Calculated properties

- delafossite CuInO2 (space group R-3m), (11-20) surface, 5.0 Å film: vdW-DF-cx ionisation energy 4.66 eV
- Hf2PS2Cl, sheet: r2SCAN+rVV10 (remark: doubtful) ionisation energy 5.56 eV
- SrRbCO3F, (11-20) surface slab, around 8 angstroms thick, outermost oxygen swapped out for selenium: PBEsol ionisation energy 5.03 eV
- MoWSe2Te2 (space group Pmn21, #31), free-standing 2D crystal, 1-layer: PBE+D3(BJ) (remark: doubtful) ionisation energy 4.63 eV
- AlBNSb(11-20) surface (space group P3m1, #156), slab thickness = 3.4 Å: r2SCAN+rVV10 ionisation energy 5.06 eV
- MoHfN2O2(110) surface (space group C2/m, #12), slab thickness = 7.5 Å: r2SCAN ionisation energy 6.91 eV
- Si2CN4 (space group Aea2), (100) surface, 8.3 Å film: PBE0@PBE ionisation energy 7.78 eV
- rock-salt RbH (space group Fm-3m), (110) surface, 8.4 Å film: r2SCAN+rVV10 ionisation energy 3.31 eV